{"formula": "Na₃Cr₂US₆", "sg": "C2/m", "xc": "r²SCAN", "mean Bader atomic volume of sodium [Å³]": 9.1, "mean Bader atomic volume of chromium [Å³]": 10.6, "mean Bader atomic volume of uranium [Å³]": 19.4, "mean Bader atomic volume of sulfur [Å³]": 28.4}
{"formula": "Ba₂MgIn₂Sb₄", "sg": "C2/m", "xc": "r2SCAN+rVV10", "Ba-5d N(EF) per eV per Ba atom": 0.17, "In-5s N(EF) per eV per In atom": 0.13, "In-5p N(EF) per eV per In atom": 0.18, "Sb-5s N(EF) per eV per Sb atom": 0.023, "Sb-5p N(EF) per eV per Sb atom": 0.18}
{"formula": "Zr₅Pb₃Sb", "sg": "P6₃/mcm", "xc": "r²SCAN", "K0 [GPa]": 105}
{"formula": "La2EuS4", "sg": "I-42d", "xc": "r²SCAN", "mean atomic volume [Å³/atom]": 24}
{"formula": "Zr₃CuN", "sg": "Cmcm", "xc": "r²SCAN", "mean atomic volume [Å³/atom]": 17}
{"formula": "Li₇Ca₂CuN₄", "sg": "Imm2", "xc": "r²SCAN", "mean atomic volume [Å³/atom]": 13}
{"formula": "MgNb2Rh3Bi3", "sg": "Cc", "xc": "HSE06", "calculated band-gap energy [eV]": 1.3}
{"formula": "LaTaRh₂Sb₂", "sg": "Pmn2₁", "xc": "r²SCAN", "zz component of the La electric-field-gradient tensor in its principal axis system [×10²¹ V/m²]": -6.95, "electric field gradient asymmetry η at the lanthanum nucleus": 0.76, "abs(CQ) for La [MHz]": 34.6, "La NQR frequency ν_NQR (highest line) [MHz]": 6.96, "zz component of the Ta electric-field-gradient tensor in its principal axis system [×10²¹ V/m²]": 3.82, "electric field gradient asymmetry η at the tantalum nucleus": 0.67}
{"formula": "YMnAl4", "sg": "Pmma", "xc": "r²SCAN", "ΔHf [eV atom⁻¹]": -0.4}
{"formula": "La₂GeP", "sg": "Cmcm", "xc": "r2SCAN+rVV10", "shear modulus G [GPa]": 40.8, "elastic modulus (E) [GPa]": 103, "Poisson's ratio": 0.26, "volumetric mass density [g/cm^3]": 5.76, "K [GPa]": 71.6, "universal elastic anisotropy (AU)": 0.77}
{"formula": "Ba3LaTi4O12", "sg": "P4/mmm", "xc": "r2SCAN+U", "ΔHf [eV atom⁻¹]": -3.5}
{"formula": "C₁₅H₁₅Hf", "sg": "P6₃/m", "xc": "r2SCAN+rVV10", "nearest-neighbour C–H distance [Å]": 1.08, "nearest-neighbour Hf–C distance [Å]": 2.53}
{"formula": "Pr3Ag4Sn4", "sg": "Immm", "xc": "r²SCAN", "elastic modulus c44 [GPa]": 39.7, "elastic modulus c55 [GPa]": 40.1, "elastic modulus c66 [GPa]": 57.8}
{"formula": "LaRh4Ge6", "sg": "I-42m", "xc": "r²SCAN", "mean Bader atomic volume of lanthanum [Å³]": 20.6, "mean Bader atomic volume of rhodium [Å³]": 17.9, "mean Bader atomic volume of germanium [Å³]": 17.4}
{"formula": "LaBiSnO₆", "sg": "P3̄1c", "xc": "r²SCAN", "zz component of the La electric-field-gradient tensor in its principal axis system [×10²¹ V/m²]": -5.24, "electric field gradient asymmetry η at the lanthanum nucleus": 0.00, "abs(CQ) for La [MHz]": 26.1, "La NQR frequency ν_NQR (highest line) [MHz]": 5.59, "zz component of the Bi electric-field-gradient tensor in its principal axis system [×10²¹ V/m²]": 11.2, "electric field gradient asymmetry η at the bismuth nucleus": 0.00}
{"formula": "Fr₂Ga₃", "sg": "I4/mmm", "xc": "r²SCAN", "calculated band-gap energy [eV]": 0.1}
{"formula": "La2MgPd3Sn4", "sg": "P-4m2", "xc": "r²SCAN", "La 5d electron count per atom (filled states)": 2.1, "lanthanum 5d band centre (filled states only, Fermi level at zero) [eV]": -2.09, "La 4f electron count per atom (filled states)": 0.2, "lanthanum 4f band centre (filled states only, Fermi level at zero) [eV]": -1.47, "Pd 4d electron count per atom (filled states)": 9.3, "palladium 4d band centre (filled states only, Fermi level at zero) [eV]": -3.29}
{"formula": "LiAc₂PuS₅", "sg": "Cmc2₁", "xc": "r²SCAN", "modulus of the Pu atomic spin moment with SO coupling [μB]": 4.46}
{"formula": "In5AlCl8", "sg": "F-43m", "xc": "r2SCAN+rVV10", "ΔHf [eV atom⁻¹]": -1.2}
{"formula": "La2Cu7Zn2Al", "sg": "P2/m", "xc": "r²SCAN", "La-5d N(EF) per eV per La atom": 1.20, "La-4f N(EF) per eV per La atom": 0.087, "Cu-3d N(EF) per eV per Cu atom": 0.11, "Zn-3d N(EF) per eV per Zn atom": 0.012, "Al-3p N(EF) per eV per Al atom": 0.45}
{"formula": "Sc₂CuAl₃", "sg": "P6₃/mmc", "xc": "r²SCAN", "remark": "metallic, and in good metals electrons carry most of the heat", "ratio of bulk modulus to shear modulus": 1.33, "P-wave velocity VP [km s⁻¹]": 7.25, "transverse sound velocity [km s⁻¹]": 4.44, "average speed of sound [km s⁻¹]": 4.90, "Debye temperature (ΘD) [K]": 568, "minimal lattice thermal conductivity (k_min) [W/m·K]": 1.4}
{"formula": "Fr₂NaCeI₆", "sg": "Fm3̄m", "xc": "r2SCAN+U", "I NQR frequency ν_NQR (highest line) [MHz]": 52.6}
{"formula": "ZnSc₄Se₂S", "sg": "P2/m", "xc": "r²SCAN", "S 3p electron count per atom (filled states)": 4.8, "sulfur 3p band centre (filled states only, Fermi level at zero) [eV]": -5.20}
{"formula": "SrCoO₂Br", "sg": "Cmcm", "xc": "r2SCAN+U", "hull distance [meV atom⁻¹]": 15, "volumetric mass density [g/cm^3]": 4.42}